DFT results

When the reaction Ir(CH2CHCHCH2)Cp(g) + 18 H2O(g) → Ir(s) + 9 CO2(g) + 47/2 H2(g) is calculated with RPBE//rev-vdW-DF2 (remark: this method missed its lab check, putting depositions too far uphill), the electronic reaction energy is 5.95 eV, the reaction free energy with each gas at 1 bar (200 °C) is -4.87 eV, the reaction free energy with each gas at 1 bar (300 °C) is -6.28 eV and the reaction free energy with each gas at 1 bar (400 °C) is -7.75 eV.